{"formula": "a-HfO2 with OH coverage of 6.7 nm⁻²", "case": "surface O atom (bonded to 2 H and Hf; donating 2 H bonds to O; 2.9 Å below the adsorbate-free surface's top heavy atom) beside reacted BuPO3H2 (split into C4H10O3P (on Hf) and H (on O)), θ = 0.42 nm⁻²", "xc": "r2SCAN on r2SCAN+rVV10 geometries", "remark": "one small patch, and a learned potential made the glass; other products may be lower", "Bader charge of O (ground state) [e]": -1.36, "Bader charge of O (with the core hole, counting its charge) [e]": -0.87}
{"formula": "amorphous Ga2O3", "case": "O atom (bonded to 4 Ga; 3.48 Å from the defect) at interstitial H (charge -1; as H on metal; nearest metals Ga at 1.6 Å, Ga at 2.8 Å, Ga at 2.9 Å, Ga at 3.0 Å and Ga at 3.2 Å)", "xc": "LAK on r2SCAN geometries", "remark": "such values missed their lab check; a learned potential made the glass; usually not the lowest form at this charge; the sign means little, as η is near 1", "quadrupole coupling C_Q of ¹⁷O [MHz]": 2.42}
{"formula": "amorphous SiO2 with 4.1 F per nm²", "case": "ligand transfer F* + HCOOH → HCOO* + HF, which hands HCOO to a top Si atom (originally bonded to 3 O and 1 F), 1.45 nm² cell", "xc": "r2SCAN+rVV10", "remark": "this method missed its lab check on barriers; one patch of a glass that a learned potential made; the surface is metastable, as it has a lower form", "activation barrier (from the adsorbed state) [eV]": 1.03, "transition-state energy (relative to the separated reactants) [eV]": 0.44, "reverse barrier (from the adsorbed products) [eV]": 0.44, "overall barrier (largest rise from any state to a later one, desorption included) [eV]": 1.15}
{"formula": "amorphous In-Ga-O with In:Ga = 3:1", "case": "In atom (bonded to 6 O at 2.04 to 2.64 Å), defect-free quenched configuration #6", "xc": "r2SCAN with semicore states", "remark": "such values missed their lab check, which had only other elements; a learned potential made the glass", "quadrupole coupling C_Q of ¹¹⁵In [MHz]": 241}
{"formula": "otherwise bare Ge(001)-(2×1)", "case": "reaction SiH2Cl* → SiHCl* + H* (decomposition of an adsorbed fragment; the group's H moves to a surface Ge atom that is bonded to its site, and its Si atom bonds to a surface Ge atom that is bonded to its site) at neighbouring atoms of two dimers in one row (Ge-SiH2Cl and Ge-Cl), 2.56 nm² slab cell", "xc": "transition-state theory on RPBE//r2SCAN+rVV10", "remark": "r2SCAN+rVV10 missed its lab check on barriers; a state with two lone dangling bonds may have a lower, spin-polarized form; the reference surface relaxed to a lower form", "log10 of the rate constant of crossing the barrier in s⁻¹ (300 °C)": 6.1, "log10 of the rate constant of crossing the barrier in s⁻¹ (400 °C)": 7.1, "log10 of the rate constant of crossing the barrier in s⁻¹ (500 °C)": 7.8}
{"formula": "gaseous SeBr2", "case": "name: selenium dibromide", "xc": "binary-encounter-Bethe (BEB) theory on Hartree-Fock orbitals with an ωB97M-V threshold", "remark": "this method missed its lab check", "peak total electron-impact ionization cross section [Å²]": 11.9}
{"formula": "bond scission in SiH3N(CH3)2* to give N(CH3)2* and SiH3* on Si-terminated TaSi2(10-12) with a pre-existing I adlayer of 6.5 atoms per nm²", "case": "simulation cell of 1.53 nm² in the surface plane", "xc": "harmonic transition-state theory on optB88-vdW//rev-vdW-DF2", "remark": "the same calculation in rev-vdW-DF2 missed its lab check on clean surfaces' barriers; the surface itself rearranges; the layer rearranges into a higher form than its reference, and a lower one may exist; the search may have missed a lower arrangement of the layer; may be too fast, as any rise to the separated fragments isn't counted", "log10 of the reaction probability per collision from the gas (300 °C, if the layer doesn't block it)": -30.2}
{"formula": "CH3CH2OH on Ru(0001) with 5.9 preadsorbed CH3 per nm²", "case": "simulation cell of 1.02 nm² in the surface plane", "xc": "r2SCAN+rVV10//rev-vdW-DF2", "remark": "the same calculation in rev-vdW-DF2 missed its lab check on clean surfaces", "adsorption energy (negative if bound) [eV]": -0.56}
{"formula": "hexagonal lanthanum oxide", "sg": "P-3m1, No. 164", "case": "Ga_La, atoms exchanged with reservoirs of the pure elements", "xc": "rev-vdW-DF2 with HSE06 band edges", "remark": "not checked against measurements", "formation energy with Fermi level in mid gap [eV]": 4.69, "most stable charge with Fermi level in mid gap [e]": 0.00}
{"formula": "β-Si3N4(0001) with 6.0 NH2 and 6.0 NH per nm², after adsorbing 0.7 HF per nm²", "case": "lateral cell area of 1.50 nm²", "xc": "HSE06//r2SCAN+rVV10", "highest occupied level of the slab's upper half (relative to vacuum) [eV]": -5.25, "lowest unoccupied level of the slab's upper half (relative to vacuum) [eV]": -0.72}
{"formula": "hafnium silicate (HfSiO4)", "sg": "I41/amd, No. 141", "case": "F_O–Ti_Hf center, charge -1, spin 1, about Cs symmetry, nucleus: O with 1 Si at 1.60 Å, 1 Ti at 2.11 Å and 1 Hf at 2.13 Å, 2.11 Å from the atom with the most spin", "xc": "r2SCAN on HSE06 geometries", "quadrupole coupling eQVzz/h of ¹⁷O [MHz]": -2.44, "net spin on the atom (in its Voronoi cell) [electrons]": 0.040}
{"formula": "pristine copper (100) substrate", "case": "Cl atom (bonded to 4 Cu of the surface) of reacted Si2Cl6 (split into Cl5Si2 (on Cu) and Cl (on Cu)), θ = 0.99 nm⁻²", "xc": "r2SCAN on r2SCAN+rVV10 geometries", "remark": "other products may be lower", "Bader charge of Cl (ground state) [e]": -0.57, "Bader charge of Cl (with the core hole, counting its charge) [e]": -0.05, "adsorbate's gain of Bader electrons with the core hole (which overstates the charge transfer)": 0.55}
{"formula": "reaction Ir(EtCp)(chd)* → Ir(chd)* + (EtCp)* on Ir(211) precovered with 5.5 H per nm²", "case": "1.82 nm² cell, chd: 1,3-cyclohexadiene", "xc": "RPBE//rev-vdW-DF2", "remark": "an adsorbate's ring lies on the surface, and has nearly left its metal", "activation barrier from the adsorbed reactant [eV]": 0.15}
{"formula": "molybdenite (molybdenum disulfide)", "sg": "P63/mmc, No. 194", "case": "N_S, 2H polytype, at the measured lattice, charge -1, C3v symmetry, local vibrational mode: the highest of 3", "xc": "RPBE", "harmonic wavenumber [cm-1]": 564}
{"formula": "surface-hydroxylated (0001) α-Al2O3 (areal density of bridging OH = 15.3 nm⁻²)", "case": "F atom (in a molecule with no bond to the surface; bonded to Cl) of intact adsorbed ClF3, θ = 0.73 nm⁻²", "xc": "r2SCAN on r2SCAN+rVV10 geometries", "remark": "less sure, as electrons probably drifted into a level that the hole pulls down; a charge-transfer final state, so the main line may lie higher", "Bader charge of F (with the core hole, counting its charge) [e]": 0.10, "adsorbate's gain of Bader electrons with the core hole (which overstates the charge transfer)": 0.59}
{"formula": "amorphous In-Ga-Zn-O (In:Ga:Zn = 1:4:1)", "case": "O atom (bonded to 3 Ga; 2.62 Å from the defect) at an O vacancy (charge +2; the missing O was bonded to 2 Ga and 1 Zn; nearest metals Ga at 1.6 Å, Ga at 2.4 Å, Zn at 2.7 Å, Ga at 3.0 Å and Ga at 3.5 Å)", "xc": "LAK on r2SCAN geometries", "remark": "such values missed their lab check; a learned potential made the glass; includes a lasting rearrangement of the glass", "quadrupole coupling C_Q of ¹⁷O [MHz]": 6.42}